Y<sub>3</sub>Mg<sub>3</sub>Rh<sub>2</sub>Cu in No. 189 by r2SCAN meta-GGA -> states at the Fermi level per eV per atom of its element (Y 4d) 0.99, states at the Fermi level per eV per atom of its element (Rh 4d) 0.32, states at the Fermi level per eV per atom of its element (Cu 3d) 0.083
BaCuBiSb in P4/nmm by r2SCAN+rVV10 -> states at the Fermi level per eV per atom of its element (Ba 5d) 0.45, states at the Fermi level per eV per atom of its element (Cu 3d) 0.19, states at the Fermi level per eV per atom of its element (Bi 6s) 0.029, states at the Fermi level per eV per atom of its element (Bi 6p) 0.58, states at the Fermi level per eV per atom of its element (Sb 5s) 0.010, states at the Fermi level per eV per atom of its element (Sb 5p) 0.64
MgPd<sub>3</sub>B in No. 5 by r2SCAN meta-GGA -> states at the Fermi level per eV per atom of its element (Pd 4d) 0.14, states at the Fermi level per eV per atom of its element (B 2p) 0.30
Zr2CoAl3 in P63/mmc by r2SCAN meta-GGA -> states at the Fermi level per eV per atom of its element (Zr 4d) 0.70, states at the Fermi level per eV per atom of its element (Co 3d) 0.51, states at the Fermi level per eV per atom of its element (Al 3p) 0.11
Tm<sub>2</sub>RuB<sub>6</sub> in No. 55 by r2SCAN meta-GGA -> states at the Fermi level per eV per atom of its element (Tm 5d) 0.19, states at the Fermi level per eV per atom of its element (Ru 4d) 0.15, states at the Fermi level per eV per atom of its element (B 2p) 0.034
Hf<sub>3</sub>Co<sub>4</sub>Si<sub>4</sub> in No. 71 by r2SCAN meta-GGA -> states at the Fermi level per eV per atom of its element (Hf 5d) 0.42, states at the Fermi level per eV per atom of its element (Co 3d) 0.66, states at the Fermi level per eV per atom of its element (Si 3p) 0.16
Zn<sub>3</sub>InGa<sub>2</sub> in No. 12 by r2SCAN meta-GGA -> states at the Fermi level per eV per atom of its element (Zn 3d) 0.010, states at the Fermi level per eV per atom of its element (In 5s) 0.16, states at the Fermi level per eV per atom of its element (In 5p) 0.28, states at the Fermi level per eV per atom of its element (Ga 4s) 0.073, states at the Fermi level per eV per atom of its element (Ga 4p) 0.40
IrPd3Pt4 in I4/mmm by r2SCAN meta-GGA -> states at the Fermi level per eV per atom of its element (Ir 5d) 2.07, states at the Fermi level per eV per atom of its element (Pd 4d) 1.56, states at the Fermi level per eV per atom of its element (Pt 5d) 1.28
SmPtGa in No. 62 by r2SCAN meta-GGA -> states at the Fermi level per eV per atom of its element (Sm 5d) 0.59, states at the Fermi level per eV per atom of its element (Pt 5d) 0.20, states at the Fermi level per eV per atom of its element (Ga 4s) 0.043, states at the Fermi level per eV per atom of its element (Ga 4p) 0.59
SrHg4F12 in Im-3 by r2SCAN meta-GGA -> states at the Fermi level per eV per atom of its element (Sr 4d) 0.006, states at the Fermi level per eV per atom of its element (Hg 5d) 0.48, states at the Fermi level per eV per atom of its element (F 2p) 0.29
AgAuSn<sub>4</sub> in No. 10 by r2SCAN meta-GGA -> states at the Fermi level per eV per atom of its element (Ag 4d) 0.087, states at the Fermi level per eV per atom of its element (Au 5d) 0.11, states at the Fermi level per eV per atom of its element (Sn 5s) 0.12, states at the Fermi level per eV per atom of its element (Sn 5p) 0.43
Sc<sub>3</sub>Mg<sub>3</sub>Pt<sub>2</sub>Au in No. 189 by r2SCAN meta-GGA -> states at the Fermi level per eV per atom of its element (Sc 3d) 1.47, states at the Fermi level per eV per atom of its element (Pt 5d) 0.17, states at the Fermi level per eV per atom of its element (Au 5d) 0.062
SrCaZnSn in F-43m by r2SCAN meta-GGA -> states at the Fermi level per eV per atom of its element (Sr 4d) 0.078, states at the Fermi level per eV per atom of its element (Ca 3d) 0.060, states at the Fermi level per eV per atom of its element (Zn 3d) 0.00, states at the Fermi level per eV per atom of its element (Sn 5s) 0.002, states at the Fermi level per eV per atom of its element (Sn 5p) 0.041
Mg<sub>14</sub>ZnSn in No. 187 by r2SCAN meta-GGA -> states at the Fermi level per eV per atom of its element (Zn 3d) 0.005, states at the Fermi level per eV per atom of its element (Sn 5s) 0.046, states at the Fermi level per eV per atom of its element (Sn 5p) 0.54
Ag<sub>3</sub>F in No. 11 by r2SCAN meta-GGA -> states at the Fermi level per eV per atom of its element (Ag 4d) 0.036, states at the Fermi level per eV per atom of its element (F 2p) 0.063
Zr<sub>2</sub>CuAl in No. 38 by r2SCAN meta-GGA -> states at the Fermi level per eV per atom of its element (Zr 4d) 1.50, states at the Fermi level per eV per atom of its element (Cu 3d) 0.19, states at the Fermi level per eV per atom of its element (Al 3p) 0.43
Zr<sub>4</sub>Nb<sub>2</sub>Au<sub>3</sub>C<sub>3</sub> in No. 15 by r2SCAN meta-GGA -> states at the Fermi level per eV per atom of its element (Zr 4d) 0.72, states at the Fermi level per eV per atom of its element (Nb 4d) 0.76, states at the Fermi level per eV per atom of its element (Au 5d) 0.093, states at the Fermi level per eV per atom of its element (C 2p) 0.15
Si in Ia-3 by r2SCAN meta-GGA -> states at the Fermi level per eV per atom of its element (Si 3p) 0.034
TiNb<sub>2</sub>Te<sub>4</sub> in No. 12 by r2SCAN meta-GGA -> states at the Fermi level per eV per atom of its element (Ti 3d) 1.29, states at the Fermi level per eV per atom of its element (Nb 4d) 0.66, states at the Fermi level per eV per atom of its element (Te 5s) 0.006, states at the Fermi level per eV per atom of its element (Te 5p) 0.13
Zr<sub>3</sub>Mn<sub>2</sub>Rh in No. 123 by r2SCAN meta-GGA -> states at the Fermi level per eV per atom of its element (Zr 4d) 0.77, states at the Fermi level per eV per atom of its element (Mn 3d) 0.83, states at the Fermi level per eV per atom of its element (Rh 4d) 0.42
Ta<sub>5</sub>Si<sub>3</sub>B in No. 193 by r2SCAN meta-GGA -> states at the Fermi level per eV per atom of its element (Ta 5d) 0.57, states at the Fermi level per eV per atom of its element (Si 3p) 0.095, states at the Fermi level per eV per atom of its element (B 2p) 0.13
VPdAu in No. 15 by r2SCAN meta-GGA -> states at the Fermi level per eV per atom of its element (V 3d) 1.00, states at the Fermi level per eV per atom of its element (Pd 4d) 0.21, states at the Fermi level per eV per atom of its element (Au 5d) 0.13
NiRh<sub>4</sub>Pd in No. 123 by r2SCAN meta-GGA -> states at the Fermi level per eV per atom of its element (Ni 3d) 1.07, states at the Fermi level per eV per atom of its element (Rh 4d) 1.55, states at the Fermi level per eV per atom of its element (Pd 4d) 0.90
Pd<sub>6</sub>Au<sub>3</sub>Zn in No. 11 by r2SCAN meta-GGA -> states at the Fermi level per eV per atom of its element (Pd 4d) 0.83, states at the Fermi level per eV per atom of its element (Au 5d) 0.19, states at the Fermi level per eV per atom of its element (Zn 3d) 0.007